DFT results

We ran rev-vdW-DF2 on r2SCAN+rVV10 geometries on single Mn atom on suspended monolayer h-BN with a B monovacancy, 4% biaxial tension applied (remark: the same calculation in r2SCAN+rVV10 missed its lab check) and found that its binding energy (at its deepest site, against the free atom, positive if bound) is 8.62 eV, its energy relative to the free atom (at the transition state for passing through) is -8.38 eV, its energy relative to an adatom on the pristine sheet (at its deepest site) is -8.46 eV and its energy relative to an adatom on the pristine sheet (at the transition state for passing through) is -8.22 eV.
When Al on one Ru site paired with F displaced from the center of a second, vacant Ru site in Ru [P63/mmc] (96-site supercell, pair separation 3.60 Å, lattice-site separation 4.27 Å, 3 common host neighbors, F coordinated by 3 Ru) is calculated with r²SCAN, the change in the relaxation volume on pairing is -0.2 Å³, the largest displacement of a host atom is 0.05 Å, the Bader charge of Al is 1.99 e, the shortest Al-Ru distance is 2.65 Å, the displacement of Al off the lattice site is 0.02 Å and the Bader charge of F is -0.67 e.
When an O atom (bonded to 1 In and 3 Zn; 3.77 Å from the defect) at an O vacancy with one H 2.3 Å away (charge -1; as H on metal; the missing O was bonded to 1 In and 3 Zn; the metals nearest to the vacant site are In at 1.9 Å, Zn at 2.0 Å, Zn at 2.2 Å, Zn at 2.2 Å and In at 3.0 Å) in amorphous In-Zn oxide (In:Zn = 1:1) is calculated with HSE06 on r2SCAN geometries (remark: such values missed their lab check; a learned potential made the glass; it may ionize in a larger cell; metals trap two of the electrons, and in HSE06 such forms are almost never as stable as charge +1), the quadrupole coupling C_Q of ¹⁷O is 2.11 MHz.
When the Sc–vacancy complex (Sc_{Al}–Va_{Al}) in w-AlN (global-minimum configuration found for each charge state) is calculated with HSE (remark: not checked against measurements), the relaxation volume (charge -1, Fermi level at the valence band top) is 10.1 Å³, the relaxation volume (charge -1, Fermi level at the conduction band bottom) is 3.2 Å³, the slope of the formation energy with tensile biaxial strain in the (001) plane (charge -1, Fermi level at the valence band top) is -431 meV/%, the slope of the formation energy with tensile strain under uniaxial stress along [100] (charge -1, Fermi level at the valence band top, minimum over orientations) is -154 meV/% and the slope of the formation energy with tensile strain under uniaxial stress along [100] (charge -1, Fermi level at the valence band top, maximum over orientations) is -151 meV/%.
When a Ga atom (bonded to 5 O; 3.60 Å from the defect) at interstitial H (charge -1; as H on metal; nearest metals Ga at 1.6 Å, In at 2.0 Å, In at 3.3 Å, Ga at 3.4 Å and Ga at 3.5 Å) in indium gallium oxide (amorphous, 1 In per 5 Ga) is calculated with r²SCAN (remark: not checked against measurements; a learned potential made the glass; usually not the lowest form at this charge; without the cell's charged background, about 0.2 eV higher per unit of positive charge; with the core hole its sign may differ), the initial-state Ga 1s binding-energy shift (relative to its element's mean in the defect-free film) is -0.04 eV and the initial-state Ga 1s binding-energy shift (relative to the same atom without the defect) is -0.04 eV.
When the ligand transfer F* + TiCl4 → Cl* + TiFCl3, which hands Cl to a top Al atom (originally bonded to 6 F; already with 1 Cl in place of as many F) on sixfold-coordinated site on the α-AlF3 (01-12) surface (1.92 nm² surface cell) is calculated with r2SCAN+rVV10 (remark: not checked against measurements), the adsorption energy before reaction (negative if bound) is -1.63 eV.
We ran r2SCAN on r2SCAN+rVV10 geometries on a C atom (in C3H8O3V; bonded to H, O and 2 C) of the adsorbed product of the step O-VO(OiPr)2* + H2O → O-VO(OH)(OiPr)* + iPrOH (earlier: VO(OiPr)3 binds at O-H and loses OiPr as iPrOH) on (101)-oriented α-cristobalite SiO2 with a single-silanol surface concentration of 4.9 × 10¹⁴ cm⁻² (adsorbate coverage of 0.61 per nm²) (remark: the product may have lower forms) and found that its Bader charge of C (ground state) is 0.46 e, its Bader charge of C (with the core hole, counting its charge) is -0.58 e and its adsorbate's gain of Bader electrons with the core hole (which overstates the charge transfer) is 0.12.
We ran r2SCAN+rVV10 on rev-vdW-DF2 geometries on an ordered monolayer of the carboxylic acid C7H5F9O2 (R-COOH → RCOO* + ½ H2, R = 1H,1H,2H,2H-perfluorohexyl) on clean tungsten (110) surface (2.36 molecules/nm², 1 per cell) (remark: not checked against measurements; a carboxylate has bent over, and binds through its carbon too) and found that its reaction energy per molecule (from the uncoated surface and the gas, negative if favourable) is -2.96 eV.
When the Cl–Zr complex (Cl_{O}–Zr_{Al}) in α-Al2O3 [R-3c] (charge 0, spin 1, about C1 symmetry, nucleus: Zr with 5 O at 2.11 to 2.31 Å and 1 Cl at 2.35 Å, part of the defect and with the most spin) is calculated with r2SCAN on HSE06 geometries (remark: hardly checked against measurements for such a metal; the ground state is unsure; the orbital term is left out, and may be large; the isotropic part lacks core polarization; in a test radical the isotropic part was over 25% off the all-electron value), the axial ⁹¹Zr hyperfine coupling b (A∥ = a + 2b) is -9.34 MHz.
We ran LAK on r2SCAN geometries on an O atom (bonded to 2 In and 1 Ga; to 3 In and 1 Ga without the defect; 2.31 Å from the defect) at an O vacancy (charge +2; the missing O was bonded to 2 In and 1 Ga; nearest metals Ga at 2.1 Å, In at 2.2 Å, In at 2.3 Å, In at 3.2 Å and Zn at 3.3 Å) in amorphous indium gallium zinc oxide with an atomic ratio of In:Ga:Zn = 3:1:1 (remark: such values missed their lab check; a learned potential made the glass; includes a lasting rearrangement of the glass) and found that its quadrupole coupling C_Q of ¹⁷O is 4.44 MHz.
We ran GGA-PBEsol on Ir₁ on 3% biaxially strained (tensile) monolayer WSe2 (remark: the same calculation in r2SCAN+rVV10 missed its lab check on barriers) and found that its hopping diffusion barrier in the easiest direction is 1.605 eV.
We ran HSE06 ΔSCF on r2SCAN geometries on a metal with a share of the trapped electrons at an O vacancy (charge 0) in amorphous In-Ga-Zn oxide (In:Ga:Zn = 4:1:1) (remark: not checked against measurements; a learned potential made the glass; some sites aren't minima in HSE06) and found that its core-level Ga 2p binding-energy shift (relative to its element's mean in the defect-free film, mean over 8 sites where that is Ga) is -0.42 eV, its core-level Ga 2p binding-energy shift (relative to its element's mean in the defect-free film, lowest of 8 sites where that is Ga) is -0.94 eV, its core-level Ga 2p binding-energy shift (relative to its element's mean in the defect-free film, highest of 8 sites where that is Ga) is -0.10 eV and its scatter (1σ) of the core-level Ga 2p binding-energy shift (over 8 sites where that is Ga) is 0.27 eV.
We ran DFT-LDA on zinc blende GaN co-doped with 12.5% Be and 12.5% Ge on the cation sites (σ = 0, single SQS configuration, Ga36Be6Ge6N48) (remark: not checked against measurements) and found that its lattice constant a is 4.388 Å.
We ran HSE06 ΔSCF on r2SCAN+rVV10 geometries on a surface Hf atom (bonded to 6 O, and to I of the adsorbate; 1.4 Å below the adsorbate-free surface's top heavy atom; one of 4 alike) beside intact adsorbed HfI4 on clean monoclinic HfO2(-111) surface (adsorbate coverage of 0.76 per nm²) (remark: its lab check passed, but had no case like this; less sure for a transition metal in a compound) and found that its core-level Hf 4f7/2 binding-energy shift (relative to the substrate's own line) is -0.14 eV.
We ran HSE06//r2SCAN+rVV10 on the clean rutile GeO2(110) surface after O → 2 F exchange at 3.7 O sites per nm² (1.07 nm² surface cell) (remark: sensitive to the slab's thickness) and found that its shift of the vacuum level from the unmodified surface (against the potential deep in the slab) is 1.01 eV.
We ran r2SCAN-D4/SMD//B3LYP-D4 on Si-O bond breaking by aqueous NH4⁺ HF2⁻ etchant in the Si(OSiH3)(CH3)2-OSiH3 cluster model of low-k carbon-doped oxide (explicit solvation by 3 extra waters, 1 molar etchant in preassociated form, associative channel) (remark: this method missed its lab check) and found that its Gibbs energy of the reactant complex relative to the separated reactants (25 °C) is 25.9 kJ/mol, its Gibbs energy of the first transition state relative to the separated reactants (Si-F forms and H transfer, 25 °C) is 72.5 kJ/mol, its Gibbs energy of the intermediate relative to the separated reactants (adduct, 25 °C) is 64.9 kJ/mol, its Gibbs energy of the second transition state relative to the separated reactants (Si-O breaks and 2 H transfers, 25 °C) is 69.5 kJ/mol and its Gibbs energy of the product complex relative to the separated reactants (25 °C) is 29.0 kJ/mol.
We ran r2SCAN+rVV10 on one N2 molecule in glassy MgAl2O4 (energetically preferred site in one glass model, centered 2.28 Å from the nearest atom of the unperturbed network, closest approach N–Mg at 2.10 Å) (remark: not checked against measurements; a learned potential made the glass; bonds of the glass change) and found that its solution energy (from the free gas, negative if bound) is 0.65 eV and its zero-point correction to the solution energy is 0.07 eV.
We ran r2SCAN-D4/SMD//B3LYP-D4 on Ge-H bond cleavage in GeH2(SiH3)-H, a SiGe cluster model, by aqueous HF with H3O⁺ (explicit solvation by 3 extra waters, 1 molar etchant in preassociated form, direct channel, not via an adduct) (remark: this method missed its lab check; the change with temperature is unreliable; ωB97M-V's barriers for Ge and SiGe are far above those from measured etch rates) and found that its log10 of the Eyring rate per bond in s⁻¹ (80 °C, 1 mol/L of preassociated etchant) is -6.5.
When a ZrSSe (S-Zr-Se from the bottom) on PtSe2 bilayer sliding from AbC AcB to AbC BaC stacking (anion positions in capital letters, lowest plane first, strained to remove the lattice mismatch) is calculated with DFT-LDA (remark: not checked against measurements), the lattice constant is 3.668 Å, the change in the electrostatic potential step (vacuum above minus below) is -139.8 mV, the switchable 2D polarization (half the magnitude of the change in the vertical dipole per area) is 0.619 pC/m, the sliding barrier (out of AbC BaC stacking) is 26.64 meV per unit cell, the sliding barrier per area (out of AbC BaC stacking) is 2.286 meV/Å² and the sliding barrier (out of AbC AcB stacking) is 4.08 meV per unit cell.
When a surface Co atom (bonded to H and 9 Co; level with the adsorbate-free surface's top heavy atom; one of 2 alike) beside the adsorbed product of the step GeH4 → GeH3* + H* on bare Co(0001) surface (adsorbate coverage of 1.19 per nm²) is calculated with r2SCAN+rVV10 (remark: the product may have lower forms), the bond length Co-H is 1.74 Å, the shortest bond length Co-Co is 2.41 Å and the longest bond length Co-Co is 2.47 Å.
We ran r²SCAN on magnesium-doped ZrO2 in the polar Pca2_1 phase, Mg on 6.25% of cation sites with compensating V_O on 3.12% of O sites ((001) thin film under +2% biaxial strain, one quasirandom Zr30Mg2O62 supercell) (remark: not checked against measurements) and found that its computed band gap (counting any defect levels) is 4.24 eV.
We ran r²SCAN on an O atom (bonded to 3 Ga; 3.38 Å from the defect) at interstitial H (charge -1; as a hydroxyl; nearest metals Ga at 2.4 Å, In at 2.7 Å, In at 2.8 Å, Ga at 2.8 Å and In at 3.0 Å) in indium gallium oxide (amorphous, 2 In per 1 Ga) (remark: not checked against measurements; a learned potential made the glass; it may ionize in a larger cell; metals trap two of the electrons, and in HSE06 such forms are almost never as stable as charge +1; without the cell's charged background, about 0.2 eV higher per unit of positive charge; with the core hole its sign may differ) and found that its initial-state O 1s binding-energy shift (relative to its element's mean in the defect-free film) is 0.49 eV and its initial-state O 1s binding-energy shift (relative to the same atom without the defect) is 0.04 eV.
We ran transition-state theory on rev-vdW-DF2//r2SCAN+rVV10 on the reaction O-H* + InMe3 → O-InMe2* + CH4 (first ligand exchange) on Si0.5Ge0.5(100), with OH on each dimer's Si and H on its Ge, on alternate sides of the row (1.22 nm² cell) (remark: r2SCAN+rVV10 missed its lab check on barriers; one random arrangement of the alloy) and found that its log10 of the rate constant of crossing the barrier in s⁻¹ (from the adsorbed state, 300 °C) is 7.7 and its log10 of the rate constant of crossing the barrier in s⁻¹ (from the adsorbed state, 400 °C) is 8.5.
We ran r²SCAN on an O atom (bonded to 1 In and 2 Ga; 3.18 Å from the defect) at an O vacancy (charge 0; the missing O was bonded to 1 Ga and 2 Zn; nearest metals Zn at 1.6 Å, Ga at 1.6 Å, Zn at 2.1 Å, Zn at 3.3 Å and Ga at 3.3 Å) in amorphous In-Ga-Zn oxide (In:Ga:Zn = 1:1:2) (remark: not checked against measurements; a learned potential made the glass; includes a lasting rearrangement of the glass; with the core hole its sign may differ) and found that its initial-state O 1s binding-energy shift (relative to its element's mean in the defect-free film) is 0.32 eV and its initial-state O 1s binding-energy shift (relative to the same atom without the defect) is -0.19 eV.
When the Mg–Zn complex (Mg_{Ga}–Zn_{Ga}) in wurtzite GaN (global-minimum configuration found for each charge state) is calculated with DD-r2SCAN (remark: not checked against measurements), the relaxation volume (charge -1, Fermi level at the valence band top) is 5.2 Å³, the relaxation volume (charge -1, Fermi level at the conduction band bottom) is -0.8 Å³, the slope of the formation energy with tensile biaxial strain in the (001) plane (charge -1, Fermi level at the valence band top) is -52 meV/%, the slope of the formation energy with tensile strain under uniaxial stress along [100] (charge -1, Fermi level at the valence band top, minimum over orientations) is -42 meV/% and the slope of the formation energy with tensile strain under uniaxial stress along [100] (charge -1, Fermi level at the valence band top, maximum over orientations) is 24 meV/%.
When perovskite-type SrZrO3 with 2 Bi and 1 vacancy, both on the Sr sublattice, per 8 formula units (lowest-energy config. found, stress = 0, SG Pm, pseudocubic a ≤ b ≤ c, single domain, 0 K, const. strain) is calculated with GGA-PBEsol (remark: the same calculation in r2SCAN+rVV10 missed its lab check; the cell is polar, so this may be a frozen ferroelectric's response), the lowest principal static permittivity is 33.2, the middle principal static permittivity is 43.2 and the highest principal static permittivity is 50.8.
We ran HSE on a Pt interstitial (Pt_{i}) in GaAl7N8 [Cm] (chemically ordered alloy) and found that its distance from the Pt atom to its nearest neighbour, N (charge +4) is 2.07 Å, its distance from the Pt atom to its nearest neighbour, N (charge +3) is 2.13 Å, its distance from the Pt atom to its nearest neighbour, N (charge +2) is 1.89 Å, its distance from the Pt atom to its nearest neighbour, N (charge +1) is 1.94 Å, its distance from the Pt atom to its nearest neighbour, N (charge 0) is 1.97 Å and its distance from the Pt atom to its nearest neighbour, N (charge -1) is 2.00 Å.
When a substitutional Pt impurity at the Si site (Pt_{Si}) in HfSiO4 [I41/amd] (optimal growth conditions for doping, Pt at 0 eV and Si at -7.1 eV on a chemical-potential scale where the pure elements are 0) is calculated with r2SCAN with HSE06 band edges (remark: not checked against measurements), the formation energy with Fermi level at valence band top (charge +2) is 1.57 eV, the formation energy with Fermi level at valence band top (charge +1) is 2.25 eV, the formation energy with Fermi level at valence band top (charge 0) is 4.03 eV, the formation energy with Fermi level at valence band top (charge -1) is 7.35 eV, the formation energy with Fermi level at valence band top (charge -2) is 11.55 eV and the formation energy with Fermi level at valence band top (charge -3) is 16.60 eV.
We ran HISS on interstitial hydrogen close to the interface of SiO2 with the (1-100) face of 4H-SiC (1.8 Å into the amorphous SiO2 from interface 2, bonded to 1 O at charge +1, bonded to 1 C at charge -1, Fermi level at the VBM of 4H-SiC, against H2 molecules) (remark: one site in one model; the H stays a proton, with its electrons on the stack's own atoms; not checked against measurements) and found that its formation energy (charge 0) is -0.16 eV.
We ran harmonic transition-state theory on rev-vdW-DF2 on decomposition of adsorbed HCOOH to adsorbed HCO and adsorbed OH on Mo(321) with 6.3 preadsorbed Br atoms per nm² (surface cell area 1.11 nm²) (remark: this method missed its lab check on clean surfaces' barriers; any barrier to entering the layer is left out) and found that its log10 of the reaction probability per collision from the gas (300 °C, if the layer doesn't block it) is -0.1.
We ran GGA-PBEsol on the band of the Hf-Cl stretch of Cl bonded to Hf (one mode per cell) at the reacting site after the step HfCl4 → HfCl3* + Cl* on pristine (010) face of beta-Ga2O3 (cell area 1.4 nm²) (remark: such values missed their lab check in r2SCAN+rVV10; other bonds also changed, which the equation doesn't show; the product may have lower forms) and found that its harmonic wavenumber is 388 cm-1.
We ran r2SCAN ΔSCF on r2SCAN+rVV10 geometries on an N atom (in N2, which has no bond to the surface; bonded to N; one of 2 alike) of reacted N2O (split into N2 (with no bond to the surface) and O (on Si)) on (NH2 + H)/Si(100)-(2×1) (one pair per dimer, all NH2 on one side of the row) (adsorbate coverage of 0.85 per nm²) (remark: other products may be lower; less sure, as electrons probably drifted into a level that the hole pulls down; a charge-transfer final state, so the main line may lie higher) and found that its core-level N 1s binding energy (from the vacuum level of the adsorbate-free surface, calibrated to one measured line) is 405.49 eV.